With r2SCAN+rVV10, an upper bound, we obtain for RbBiFe2O5 in Cmc2_1, #36 a depth of the polar well of 59.5 meV per atom and a barrier to reversing the polarisation of 59.5 meV per atom. Calculations on CrTiF6 in P4/mmm, #123 with r2SCAN+U yield a density of 3.04 g/cm³, an energy above competing phases of 39 meV/atom and a states at Fermi level of 0.16 per eV per atom. Calculations on Na3Al2F9 in R-3m with r²SCAN yield a volume of 11.1 Å³ per atom. Calculations on RbAlTiO4 in Imm2, #44 with HSE06 yield a computed least direct gap of 5.53 eV. With GGA-PBE, we obtain for LuCoC2 in Amm2, #38 a net magnetic moment of 0.00 μB per atom. Calculations on FeGaS3 in Cm, #8 (element: Fe) with PBEsol+U+V yield a mean U by linear response of 5.82 eV, a mean V to the ligands by linear response of 0.65 eV and a d share of the valence-band top by PBEsol+U+V of 4 %. With r2SCAN+rVV10, we obtain for Eu(OH)3 in Pmn21 a volume of 10.1 Å³ per atom. With r²SCAN, we obtain for CoOsO2Cl4 in C2/m, #12 a computed least direct gap of 2.00 eV. With r2SCAN0, we obtain for Rb2LiAlF6 in R-3m, #166 a volume of 13.2 Å³ per atom. Calculations on LiNdMnGe2 in I-4m2, #119 with r²SCAN yield a density of 6.12 g/cm³, an energy above competing phases of 8 meV/atom and a states at Fermi level of 0.45 per eV per atom. Calculations on ZnNiF4 in P2_1/c, #14 with r²SCAN yield a formation energy of -2.38 eV per atom. With diffusion Monte Carlo on cohesion (with LDA's fixed nodes), we obtain for BaMgBeP2 in P3m1, #156 a cohesive energy by diffusion Monte Carlo of 3.50 eV per atom.